When a vacancy of O next to a vacancy of O in hexagonal La2O3 [P-3m1] (charge -2, spin 1, on the O site with 6 La at a mean 2.73 Å and the O site with 4 La at a mean 2.39 Å, about Cs symmetry, nucleus: La with 7 O at 2.35 to 2.80 Å, 5.36 Å from the atom with the most spin, mean of 2 alike) is calculated with DD-PBE0 on HSE06 geometries (remark: hardly checked against measurements for such a metal; the orbital term is left out, and may be large; the isotropic part lacks core polarization), the isotropic HFCC for lanthanum-139 is -7.62 MHz and the axial component T of the ¹³⁹La A-tensor (A∥ = a_iso + 2T) is 0.75 MHz.